TaNb$_2$TiCo$_8$ [P3m1] was studied in r²SCAN (remark: doubtful), where its polycrystalline shear wave velocity equals 2.579 km s⁻¹ and its elastic Debye temperature θ$_D$ equals 369.1 K.

In experiments on KTaO3 (cubic perovskite, Pm-3m), the Debye temperature is 594 K (from elastic constants, low-temperature limit). Within r²SCAN, KTaO$_3$ [Cmmm] is found to have a polycrystalline shear wave velocity of 3.235 km s⁻¹ and an elastic Debye temperature θ$_D$ of 452.6 K.

Within r²SCAN, InAlS2 [Cm] is found to have a polycrystalline shear wave velocity of 2.128 km s⁻¹ and an elastic Debye temperature θ$_D$ of 240.2 K.

Within MACE-MPA-0+D3(BJ) (machine-learned potential), SrRuTeO6 [P-31c] is found to have a polycrystalline shear wave velocity of 2.688 km s⁻¹ and an elastic Debye temperature θ$_D$ of 366.9 K.

CaCoGe [C2/m] (at 6 GPa) was studied in r²SCAN, where its polycrystalline shear wave velocity equals 2.734 km s⁻¹ and its elastic Debye temperature θ$_D$ equals 345.5 K.

Within PBEsol, BeMg$_2$Te$_2$Se [Cm] is found to have a polycrystalline shear wave velocity of 1.955 km s⁻¹ and an elastic Debye temperature θ$_D$ of 217.8 K.

VMnFeGa [P$\bar{4}$3m] was studied in SevenNet-0 (machine-learned potential), where its polycrystalline shear wave velocity equals 2.278 km s⁻¹ and its elastic Debye temperature θ$_D$ equals 336.1 K.

Experiment gives TiS2 (P-3m1) a Debye temperature of 234 K (calorimetric, from T^3 term, counting one atom per mole, low-temperature heat capacity). Within r2SCAN+D3(BJ), TiS2 [Pa-3] is found to have a polycrystalline shear wave velocity of 3.620 km s⁻¹ and an elastic Debye temperature θ$_D$ of 463.1 K.

Within PBEsol, InAl$_2$Sb$_3$ [Imm2] is found to have a polycrystalline shear wave velocity of 2.332 km s⁻¹ and an elastic Debye temperature θ$_D$ of 246.3 K.

Ta$_2$W$_2$Co [I4/mmm] (lattice parameters set to Ta$_2$W$_2$Ru values) was studied in PBEsol, where its polycrystalline shear wave velocity equals 2.277 km s⁻¹ and its elastic Debye temperature θ$_D$ equals 301.8 K.

Within r²SCAN, CrPtAl [P63/mmc] (remark: not the ground state) is found to have a polycrystalline shear wave velocity of 2.440 km s⁻¹ and an elastic Debye temperature θ$_D$ of 331.4 K.

Within LDA, AsNO [I2$_1$2$_1$2$_1$] (lattice parameters set to PNO values) is found to have a polycrystalline shear wave velocity of 1.992 km s⁻¹ and an elastic Debye temperature θ$_D$ of 291.8 K.

Within PET-OMAD-S (machine-learned potential), LiCdInTe$_2$Se [P1] (56% unlike-species pairs, P1 ordering) is found to have a polycrystalline shear wave velocity of 1.493 km s⁻¹ and an elastic Debye temperature θ$_D$ of 159.4 K.

FeCo$_2$Ga$_3$ [P4/mmm] was studied in PBEsol, where its polycrystalline shear wave velocity equals 3.248 km s⁻¹ and its elastic Debye temperature θ$_D$ equals 478.3 K.

MgCd$_2$SSe$_2$ [Cm] was studied in PBEsol, where its polycrystalline shear wave velocity equals 1.854 km s⁻¹ and its elastic Debye temperature θ$_D$ equals 209.3 K.

Ru$_3$Cu [Pmm2] was studied in PBEsol, where its polycrystalline shear wave velocity equals 3.193 km s⁻¹ and its elastic Debye temperature θ$_D$ equals 453.1 K.